Compound; Symmetry; Theory; Remark; Maximum zone-center phonon frequency (no LO-TO splitting) [1/cm]
TaPdCu4; F-43m; EAM (force field); without LO-TO splitting; 390